DFT results

ZnCo4Ti3 (R-3m), Hf_Ti (14-fold site), 1 out of 12 by SevenNet-l3i5 (machine-learned potential) -> ΔE_sub 0.03 eV
pyrite-type GeN2 (Pa-3), Cl substituting for Ge, 1 in 8 by vdW-DF-C09 (remark: doubtful: it includes the strain energy of another functional's geometry) -> ΔE_sub 6.34 eV
GeSb2SeTe3 (Pm), I substituting for Se (3-fold site), 1 in 4 by DFT-r2SCAN (remark: doubtful: it includes the strain energy of another functional's geometry) -> ΔE_sub 0.21 eV
AlFrGe (P4/nmm), As_Ge, 1 out of 8 by r2SCAN-L (remark: doubtful: it includes the strain energy of another functional's geometry) -> ΔE_sub -0.84 eV
TiMnNa2S4 (P2/m), Ag_Mn, 1 out of 4 by DFT (LDA) (remark: doubtful: it includes the strain energy of another functional's geometry) -> ΔE_sub 1.56 eV
beta-WSi2, Al_Si, 1 out of 18 by rev-vdW-DF2 (remark: doubtful: it includes the strain energy of another functional's geometry) -> ΔE_sub -0.44 eV
CdP2 (Pna21), Pb substituting for P (site 2 of 2), 1 in 16 by r2SCAN+SOC -> ΔE_sub 1.75 eV
cubic Laves phase Co2Ti, Sc_Co, 1 out of 16 by DFT-HSE06 -> ΔE_sub 0.25 eV
SrZn5 (P6/mmm), Pd substituting for Zn (6-fold site), 1 in 30 by PET-OMat-S (machine-learned potential) -> ΔE_sub -1.14 eV
In2BaS2Se2 (Cccm), P_S, 1 out of 8 by SCAN+rVV10 (remark: doubtful: it includes the strain energy of another functional's geometry) -> ΔE_sub 2.57 eV
ordered AlP0.25As0.75 (I-42m), Sb_P, 1 out of 5 by PBEsol+D3(BJ) (remark: doubtful: it includes the strain energy of another functional's geometry) -> ΔE_sub 1.16 eV
MgIrP (Pnma), Zn substituting for Mg, 1 in 8 by vdW-DF-cx (remark: doubtful: it includes the strain energy of another functional's geometry) -> ΔE_sub 1.30 eV